With r2SCAN + T-matrix and Boltzmann transport, we obtain for a F substitutional on O in monoclinic hafnia (No. 14) (3-fold O site, q = +1, 1e20 cm⁻³ defects, no phonon-carrier scattering, isotropic average) (remark: this method missed its lab check on dopants that give free carriers; the defect's scattering is probably a little low; the host's anharmonic force constants fit less well than usual) a LTC at room temperature with a 20 nm boundary MFP of 5.20 W/(m·K), a LTC at room temperature with a 100 nm boundary MFP of 8.10 W/(m·K) and a LTC at room temperature with a 1000 nm boundary MFP of 11.2 W/(m·K).
With r2SCAN+rVV10, we obtain for the band of the symmetric C-H stretch of CH3 bonded to Si (6 modes per cell) on amorphous SiO2 with 4.1 Si-CH3 per nm² (lateral cell size 1.5 nm²) (remark: such values missed their lab check in r2SCAN+rVV10; one small patch, and a learned potential made the glass) a harmonic wavenumber of the lowest mode in the band of 3019 cm^-1 and a harmonic vibrational frequency of the band's highest mode of 3062 cm^-1.
With DFT (r2SCAN), we obtain for Hg1 Zr3 (No. 223) (r2SCAN-relaxed structure) a Sharvin conductance per unit area through the (001) plane of 0.446 ×10¹⁵ S/m², a Sharvin conductance per unit area through the (110) plane of 0.459 ×10¹⁵ S/m² and a Sharvin conductance per unit area through the (111) plane of 0.462 ×10¹⁵ S/m².
Calculations on aqueous [TeO2F3(OH)]²⁻ (octahedral, singlet) with ωB97M-V/SMD//B3LYP-D4 with no outer waters yield a Te–F Wiberg bond index (min) of 0.38, a largest Wiberg index of any bond between tellurium and fluorine of 0.39, a Wiberg bond order, Te–oxo (minimum) of 0.94, a largest Wiberg bond order between Te and an oxo ligand of 0.95 and a WBO(Te–OH) of 0.55.
Calculations on *CH3O → *CH3 + *O over Ru(10-11) with harmonic transition-state theory on rev-vdW-DF2 (remark: this method missed its lab check on barriers) yield a log10 of the forward rate constant in s⁻¹ at 200 °C of 0.2, a log10 of the forward rate constant in s⁻¹ at 300 °C of 2.5, a log10 of the forward rate constant in s⁻¹ at 400 °C of 4.1 and a log10 kb (s⁻¹ per site, unit coverages) at 300 °C of -6.9.
With r2SCAN+rVV10, we obtain for the reaction MoO2Cl2 → MoO2Cl* + Cl* at a full inhibitor layer of butanal (bound by butanal → C4H7O* + ½ H2; 5.9 per nm²), less one molecule per cell, on clean (110) facet of Mo (lateral cell area: 1.54 nm²) (remark: not checked against measurements) a ΔEr for forming the adsorbed products from the non-interacting reactants of -1.23 eV.
With HSE06 ΔSCF on r2SCAN+rVV10 geometries, we obtain for a C atom (bonded to 3 C and Y; one of 3 alike) of gaseous tris(ethylcyclopentadienyl)yttrium (Y(EtCp)3) (isolated molecular species) (remark: its lab check passed, but lacked some of these elements) a binding energy Eb of the carbon 1s level with respect to the vacuum level on a scale anchored to one measured peak of 289.60 eV and a C 1s core-level shift with respect to C bound to 4 H atoms in gaseous CH4 of -1.24 eV.
With LAK on r2SCAN geometries, we obtain for a Zn atom (bonded to 4 O at 1.95 to 2.03 Å) in amorphous InZnO_x (In/Zn = 1/1) (quenched structure 1, no defects) (remark: such values missed their lab check; a learned potential made the glass) a C_Q(⁶⁷Zn) of -10.8 MHz.
With r2SCAN with half a core hole, we obtain for an O atom (neighbours In at 2.09 Å (which has 5 O), In at 2.15 Å (6 O), Ga at 2.16 Å (5 O), In at 2.38 Å (6 O)) in amorphous InGaO_x (In/Ga = 3/1) (pristine, quenched model 4, 1 eV broadening, energies calibrated against the measured ZnO peak) (remark: not checked against measurements; a learned potential made the glass) an O K-edge absorption cross section at the 1st of 2 peaks of 1.17 Mb and a cross section at the 2nd of 2 maxima in the O K-edge NEXAFS of 0.90 Mb.
With DFT (r2SCAN), we obtain for intact Si–Si bond close to the SiO2/Si(001) interface (0.2 Å into the amorphous SiO2 from interface 2, total charge 0, reaction: Si-Si + HCl → Si-Cl + H-Si) (remark: one path at one site in one model; an end point may not be fully relaxed; more than one step, with one saddle converged; not checked against measurements) a forward reaction barrier of 2.64 eV.
Calculations on MoO2Cl2 adsorbed on a full inhibitor layer of butanethiol (bound by BuSH + OH* → C4H9S* + H2O; 4.1 per nm²), less one molecule per cell, on amorphous WO3 with an OH density of 4.1 nm⁻², as a model of native W oxide (lateral cell area: 1.46 nm²) with r2SCAN+rVV10 (remark: one patch of a glass that a learned potential made) yield a nearest-neighbour distance from the molecule's Mo to surface O of 2.23 Å, a z(Mo, precursor) − z(top heavy atom, undisturbed layer) of -2.1 Å and a net charge of the adsorbed molecule by Bader charge analysis of -0.08 e.
With r2SCAN on r2SCAN+rVV10 geometries, we obtain for a C atom (bonded to 3 H and C; 3.7 Å above the adsorbate-free surface's top heavy atom) of intact adsorbed iPrOH on bare NiAl(110) (coverage 1.08 per nm²) a ground-state q_Bader(C) of 0.02 e.
Calculations on Si–H bond cleavage in SiHF2-H by F⁻ in aqueous solution (with 3 extra explicit water molecules and 1 M etchant, via an associative route) with r2SCAN-D4/SMD//B3LYP-D4 (remark: this method missed its lab check) yield a G_rel of the reactant complex (RC) at 25 °C, with the infinitely separated reactants set to zero of 22.3 kJ mol⁻¹, a ΔG of the adduct intermediate with respect to the separate reactants at 25 °C of -19.4 kJ mol⁻¹, a Gibbs energy of the second transition state relative to the separated reactants (Si-O forms, Si-H breaks and 3 H transfers, 25 °C) of 51.5 kJ/mol and a ΔGPC relative to isolated reactants (T = 25 °C) of -116.1 kJ mol⁻¹.
Calculations on gaseous ClO (name: chlorine monoxide) with ωB97M-V without VV10//ωB97X-D3(BJ) yield a permanent electric dipole moment of 1.32 D.
Calculations on the Σ51 (551)[1-10] symmetric tilt grain boundary in rock-salt ZrN with r2SCAN + Landauer transport (remark: this method missed its lab check on pure metals' clean boundaries; may not be converged) yield a resistance–area product (RA) of 0.644 fΩ m², a mean electron reflectivity of 42.3 % and a G/A (Landauer) of 0.6565 ×10¹⁵ S/m².
Calculations on wurtzite AlN co-doped with Zn (16.7% of cation sites) and Hf (16.7% of cation sites) (zero external stress, random alloy modelled by one Al32Zn8Hf8N48 SQS) with DFT (r2SCAN) yield a static k value perpendicular to the c-axis at fixed strain of 9.51 and a c-axis static dielectric constant, strain-clamped of 12.98.